B in place of Si at the interface of SiO2 on Si(001), rough model, 1.69×10¹⁴ per cm² / HSE06 (remark: a nearly equal site gives another shift; an idealized interface; this method failed its lab check) / segregation energy (from the interior of Si) 0.02 eV
Te in place of Si at the interface of C49-TiSi2(131) on Si(111), 1.3×10¹⁴ per cm² / HSE06 (remark: the reference site may not be converged; an idealized interface; the same calculation in r2SCAN failed its lab check) / segregation energy (from the interior of Si) -2.29 eV / segregation energy (from the interior of C49-TiSi2) -2.35 eV / partition energy (inside C49-TiSi2 less inside Si) 0.06 eV
S in place of C at the interface of Mo(110) on 4H-SiC(0001), 0.61×10¹⁴ per cm² / r2SCAN (remark: the reference site may not be converged; an idealized interface; this method failed its lab check on Si and Ge) / segregation energy (from the interior of 4H-SiC) -3.50 eV
CoSi₂(001)/Si(001) interface with 1/2 ML of Co and B substituted for Si, 2D concentration of 1.69×10¹⁴ atoms per cm² / r2SCAN (remark: another sort of site lies lower; the contact is strongly strained; an idealized interface; this method failed its lab check) / segregation energy (from the interior of Si) -0.25 eV / segregation energy (from the interior of CoSi2) -1.23 eV / partition energy (inside CoSi2 less inside Si) 0.98 eV
Ga-doped type-A CoSi₂/Si(111) interface (Ga on Si site), 2D concentration of 1.95×10¹⁴ atoms per cm² / HSE06 (remark: the contact is strongly strained; an idealized interface; the same calculation in r2SCAN failed its lab check) / segregation energy (from the interior of Si) -0.85 eV / segregation energy (from the interior of CoSi2) -0.60 eV / partition energy (inside CoSi2 less inside Si) -0.25 eV
Y replacing Ti at the interface between C49-TiSi₂(010) and Si(001), 2D concentration of 0.84×10¹⁴ atoms per cm² / r2SCAN (remark: the contact is strongly strained; an idealized interface; this method failed its lab check) / segregation energy (from the interior of C49-TiSi2) -1.79 eV
Cl interstitial at the Sc₃Si₅/Si interface with Sc₃Si₅(11-20) ∥ Si(001), 2D concentration of 1.12×10¹⁴ atoms per cm² / r2SCAN (remark: another sort of site lies lower; a lone dopant may differ; an idealized interface; this method failed its lab check) / segregation energy (from the interior of Si) -3.41 eV / segregation energy (from the interior of Sc3Si5) -1.54 eV / partition energy (inside Sc3Si5 less inside Si) -1.87 eV / shift of the electron barrier (doped less clean) 0.06 eV
As-doped NiSi(100)/Si(111) interface (As on Si site), 2D concentration of 1.3×10¹⁴ atoms per cm² / HSE06 (remark: a nearly equal site gives another shift; the contact is strongly strained; the reference site may not be converged; an idealized interface; the same calculation in r2SCAN failed its lab check) / segregation energy (from the interior of Si) -0.64 eV / segregation energy (from the interior of NiSi) -0.63 eV / partition energy (inside NiSi less inside Si) -0.01 eV